formula & space group & method & remark & magnetic moment [μB per atom] \\
\hline
Mn5Co2N & Cmmm & r2SCAN & - & 0.00 \\
Cs18Ti4O17 & P-1 & MS2 & - & 0.00 \\
ordered Rb0.5K0.5TlTe2 & #97 & r2SCAN+rVV10 & - & 0.00 \\
ZrLu2CaTe6 & #43 & r2SCAN+rVV10 & - & 0.00 \\
TiHfSc7NaN10 & #160 & LDA & - & 0.00 \\
GaClF2 & #12 & HSE06+D3 & - & 0.00 \\
Hf8Sc7PrN16 & #12 & r2SCAN & 4f moments left out & 0.00 \\
In2HgO4 & #227 & r2SCAN+rVV10 & - & 0.00 \\
Zr3ZnC & Cmcm & r2SCAN & - & 0.00 \\
Al3NiHf2 & #166 & r2SCAN & - & 0.00 \\
Ir3RhBiPb3O14 & #166 & r2SCAN & - & 0.00 \\
IrZr3 & #223 & r2SCAN & - & 0.00 \\
Cu2B2O3I2 & #150 & r2SCAN & - & 0.00 \\
TaBe3N3 & #194 & r2SCAN & - & 0.00 \\
ThYSi2 & #63 & r2SCAN & - & 0.00 \\
Nb2TeSe3I4 & #2 & r2SCAN+rVV10 & - & 0.00 \\
Nb2Si & #180 & r2SCAN & - & 0.00 \\
Co7Zn4Si & Immm & r2SCAN & - & 0.00 \\
Sr4CuO8 & #9 & r2SCAN+U+rVV10 & - & 0.00 \\
Pb2BaF6 & #164 & r2SCAN+U & - & 0.00 \\
ordered Rb2SrTa1.5Nb0.5O7 & #38 & r2SCAN & - & 0.00 \\
Y4C2Se & #166 & rev-vdW-DF2 & - & 0.00 \\
Sc11Bi12LaO36 & #1 & r2SCAN & - & 0.00 \\
NbSbO4 & #9 & r2SCAN & - & 0.00 \\